Q: What does r2SCAN give for In₃Zn₂Ti₇ [Fmmm]?
A: The B0 is 102 GPa.

Q: What does r2SCAN give for Sc₄Ge₂N [I4/mmm]?
A: The B0 is 105 GPa.

Task: estimate the r2SCAN result for RhMo₂V₃ [P4/mmm].
Answer: B0 239 GPa

Task: estimate the r2SCAN result for CuY₂B₄O₁₀ [P2₁/c].
Answer: B0 201 GPa

Task: estimate the r2SCAN result for FeV₁₂Si₃ [Pmmm].
Answer: B0 197 GPa

Q: What does r²SCAN+rVV10 give for C₁₄H₈Cl₂ [P1̄]?
A: The B0 is 13 GPa.

Q: What does r2SCAN give for Al₅MgSc₆ [Cmmm]?
A: The B0 is 77 GPa.

Task: estimate the r²SCAN+U result for InAu₂NiO₆ [C2/c].
Answer: B0 144 GPa

Q: What does r²SCAN+rVV10 give for CsRbSnS3 [C2/m]?
A: The B0 is 18 GPa.

Task: estimate the r2SCAN result for TaCuSr₂O₆ [C2/m].
Answer: B0 117 GPa

Task: estimate the r2SCAN result for Mn6NiPt [P4/mmm].
Answer: B0 119 GPa

Task: estimate the r²SCAN+rVV10 result for C24H16HgMn2N4S6Sb2 [P-1].
Answer: B0 16 GPa

Task: estimate the r2SCAN result for UPtGa5 [P4/mmm].
Answer: B0 105 GPa

Q: What does r²SCAN+U give for Ni₃K₄O₆ [P1]?
A: The B0 is 42 GPa.

Task: estimate the r2SCAN result for Y5InSn2 [I4/mcm].
Answer: B0 57 GPa

Task: estimate the r2SCAN result for CeAsS [Pnma].
Answer: B0 70 GPa